1. antiferrodistortive TiSrO3, substitutional ruthenium on the titanium site, charge -1, spin 1/2, about C4h symmetry, nucleus: Ti with 6 O at 1.90 to 1.99 Å, 3.88 Å from the atom with the most spin, mean of 4 alike: PBEsol on HSE06 geometries (remark: not checked against measurements; some of the distortion may be the host's own; the sign means little, as η is near 1) C_Q(⁴⁷Ti) 3.52 MHz